orthorhombic Ni₂B in Pnma, neutral Oᵢ center, 24-atom cell, Ni-rich by r2SCAN+rVV10 (remark: doubtful: it includes the strain energy of another functional's geometry) => E_form 0.6 eV
trigonal InGa₅As₄Sb₂ in P3m1, neutral As_{Ga} center (site 2 of 5), 36-atom cell, from the pure elements by PBEsol (remark: doubtful) => E_form 1.5 eV
tetragonal Ag₁₂Zn₃Ga in P4/mmm, neutral Va_{Ag} center (site 5 of 5), 32-atom cell, from the pure elements by PBEsol => E_form 0.7 eV
GaAl2P3 in P3m1, neutral P vacancy (next to 4 Al), 24-atom cell, from the pure elements by PBEsol+D3 (remark: doubtful: it includes the strain energy of another functional's geometry) => E_form 4.0 eV
Cd2GeSe4 in I-4, neutral O interstitial, 35-atom cell, from the pure elements by SevenNet-0 (machine-learned potential) => E_form -0.6 eV
cubic LiSr₄B₃N₆ in Im3̄m, neutral Va_{Sr} center, 28-atom cell, from the pure elements by PBEsol => E_form 6.6 eV
hexagonal Zr₄AuSnC₂ in P6̄m2, neutral Va_{Zr} center (site 2 of 2), 32-atom cell, from the pure elements by PBEsol => E_form 4.6 eV
trigonal VSiC₂ in P3m1, neutral Va_{C} center (site 4 of 6), 48-atom cell, from the pure elements by r2SCAN-L (remark: doubtful: it includes the strain energy of another functional's geometry) => E_form 2.4 eV
orthorhombic MgZn₆O₇ in Imm2, neutral Va_{O} center (site 3 of 4), 28-atom cell, from the pure elements by r2SCAN+D3(BJ)-ATM => E_form 4.2 eV
Ca3Zn in Cmcm, neutral Ca vacancy (6-fold site), 24-atom cell, Ca-rich by WC (remark: doubtful: it includes the strain energy of another functional's geometry) => E_form 2.1 eV
tetragonal Zr₃Pd₂Zn in P4mm, neutral Va_{Pd} center (13-fold site), 24-atom cell, from the pure elements by PBEsol => E_form 2.1 eV
Zr5TiN6 in C2/m, neutral Zr vacancy (site 3 of 3), 36-atom cell, from the pure elements by HSE06 (remark: doubtful: it includes the strain energy of another functional's geometry) => E_form 2.8 eV
monoclinic Zr₄NiS₈ in C2/m, neutral Cᵢ center, 26-atom cell, from the pure elements by optB88-vdW => E_form 4.7 eV
rhombohedral La₈Bi₄SbTe₃ in R3̄m, neutral Va_{Bi} center (site 2 of 2), 32-atom cell, from the pure elements by r2SCAN+D4+SOC (remark: doubtful: it includes the strain energy of another functional's geometry) => E_form 3.8 eV
cubic ordered W₀.₈₇₅Mo₀.₁₂₅ in Im3̄m, neutral W_{Mo} center, 32-atom cell, Mo-rich by BEEF-vdW (remark: doubtful: it includes the strain energy of another functional's geometry) => E_form 0.0 eV
Li3BaTa4O12 in Im-3, neutral O vacancy, 40-atom cell, from the pure elements by WC (remark: doubtful: it includes the strain energy of another functional's geometry) => E_form 6.8 eV
orthorhombic Sr₄PtPd₅P₆ in Immm, neutral Srᵢ center, 32-atom cell, from the pure elements by PET-MAD-S 1.6 (machine-learned potential) => E_form 2.8 eV
monoclinic TiSn₂PtSe₈ in P2/m, neutral Va_{Se} center (next to 2 Sn and 1 Ti), 24-atom cell, from the pure elements by rVV10 => E_form 0.8 eV
Ca3Pd2Au in Cmmm, neutral C interstitial, 24-atom cell, from the pure elements by LDA (remark: doubtful: it includes the strain energy of another functional's geometry) => E_form 1.8 eV
trigonal Cs₂SrMnBr₆ in P3̄m1, neutral Liᵢ center, 30-atom cell, from the pure elements by LDA (remark: doubtful: it includes the strain energy of another functional's geometry) => E_form 0.0 eV
rhombohedral CsLiTlBi in R3m, neutral Va_{Tl} center, 32-atom cell, from the pure elements by vdW-DF (remark: doubtful: it includes the strain energy of another functional's geometry) => E_form 0.7 eV
Pb3SnS3Se in Cm, neutral Se-on-Sn antisite (next to 3 S and 3 Se), 48-atom cell, from the pure elements by PBEsol => E_form 1.7 eV
InAlPSb in Pmc21, neutral Al vacancy, 32-atom cell, from the pure elements by PET-MAD-S 1.6 (machine-learned potential) => E_form 3.0 eV
Ge11Si in R3, neutral Ge vacancy (site 6 of 7), 48-atom cell, Si-rich by PBEsol => E_form 2.3 eV
WMoS3Te in R3m, neutral Te-on-Mo antisite, 54-atom cell, from the pure elements by r2SCAN+D3(BJ) => E_form 5.4 eV
hexagonal Zr₂V₃Pt in P6₃/mmc, neutral Va_{V} center, 36-atom cell, from the pure elements by MACE-MPA-0 (machine-learned potential) => E_form 2.1 eV
rhombohedral Te₂Se in R3m, neutral Va_{Te} center (6-fold site), 48-atom cell, Te-rich by r2SCAN+D3(BJ) => E_form 0.7 eV
triclinic Ta₂Ru₅Al₃ in P1̄, neutral Al_{Ru} center (site 2 of 3), 30-atom cell, from the pure elements by PET-MAD-S 1.6 (machine-learned potential) => E_form 1.2 eV
orthorhombic ordered Si₀.₅Ge₀.₁₂₅Sn₀.₃₇₅ in Cmm2, neutral Va_{Sn} center (next to 2 Si and 2 Sn), 32-atom cell, from the pure elements by r²SCAN => E_form 2.1 eV
monoclinic In₄Ga₂As₃Sb₃ in Pm, neutral Sb_{As} center (site 3 of 3), 24-atom cell, from the pure elements by GAM (remark: doubtful: it includes the strain energy of another functional's geometry) => E_form 0.4 eV
monoclinic ordered PbS₀.₅Se₀.₂₅Te₀.₂₅ in Pm, neutral Va_{Se} center, 32-atom cell, from the pure elements by rVV10 => E_form 2.4 eV
EuGa2Al2 in I4/mmm, neutral Al vacancy, 25-atom cell, from the pure elements by PBEsol => E_form 0.8 eV